[r²SCAN] Li2ZnGa (F-43m): volume = 14 Å³ per atom
[r²SCAN+rVV10] Ga4KO8Rb3 (P2_12_12_1, No. 19): volume = 16 Å³ per atom
[r²SCAN+D4] LiAuSe (P4/nmm): volume = 19 Å³ per atom
[r²SCAN] GaGe4Os2Re (Pnn2, No. 34): volume = 15 Å³ per atom
[r²SCAN] Al2CoCu3O6 (C2/m, No. 12): volume = 10 Å³ per atom
[r²SCAN] B12Si2Zn (Pnma, No. 62): volume = 9 Å³ per atom
[r²SCAN+U] Fe3InO6 (Ia-3, No. 206): volume = 11 Å³ per atom
[r²SCAN] NiPbTh (F-43m, No. 216): volume = 24 Å³ per atom
[r²SCAN] BaLa3O13SbSi3 (P2_1, No. 4): volume = 15 Å³ per atom
[r²SCAN+rVV10] Ba2O6TeZn (R-3m, No. 166): volume = 14 Å³ per atom
[r²SCAN+rVV10] F5OPSi (P2_1/m, No. 11): volume = 16 Å³ per atom
[r²SCAN] C2LuNi (Cm, No. 8): volume = 11 Å³ per atom
[r²SCAN+U] O4TiV (Cm, No. 8): volume = 11 Å³ per atom
[r²SCAN+rVV10] AgHgInS3 (C222_1, No. 20): volume = 25 Å³ per atom
[r²SCAN+rVV10] F6PbSi (C2/c, No. 15): volume = 12 Å³ per atom
[r²SCAN] O6RuTi2 (P4_2/mnm, No. 136): volume = 11 Å³ per atom